Formula, Symmetry, Functional, Polycrystalline shear wave velocity [km s⁻¹], Elastic-constant Debye temperature T_D [K]
Ag2AlGaSSe3, P1, GGA-PBEsol, 1.835, 215.0
AuAgSe2, #12, GGA-PBEsol, 1.165, 140.1
Ag2Ba2S2Se, #12, GGA-PBEsol, 1.898, 210.0
Cd4Mg2SeS3Te2, #1, PET-OMAD-S (machine-learned potential), 1.776, 197.1
Sc5YSe3S3, #8, PET-OMat-S (machine-learned potential), 3.385, 413.5
AgLuSrSe3, #63, r²SCAN, 1.665, 189.8
Sn4AsI2Br3, #12, GGA-PBEsol, 1.445, 148.8
PtHfSi, #44, r²SCAN, 2.524, 330.2
Cd6Te5S, #23, r²SCAN, 1.732, 186.3
Ba2SrLa4O9, R3, GGA-PBEsol, 2.304, 290.1
W3Nb2Ta, #38, GGA-PBEsol, 2.437, 320.2
MnFeZn4, P4/mmm, GGA-PBEsol, 2.461, 351.0